Calculated properties

Compound, System, Method, "Core-level Rh 3d5/2 binding energy (from the Fermi level, calibrated to one measured line) [eV]", Core-level Rh 3d5/2 binding-energy shift (relative to the substrate's own line) [eV], Initial-state part of the Rh 3d5/2 shift (relative to the substrate's own line) [eV], Final-state (screening) part of the Rh 3d5/2 shift (relative to the substrate's own line) [eV]
Rh(111) (clean surface), "surface Rh atom (bonded to 9 Rh, and to N of the adsorbate; 0.2 Å above the adsorbate-free surface's top heavy atom) beside intact adsorbed N2, adsorbate coverage of 1.01 per nm²", r2SCAN ΔSCF on r2SCAN+rVV10 geometries, 307.41, 0.19, -0.03, 0.22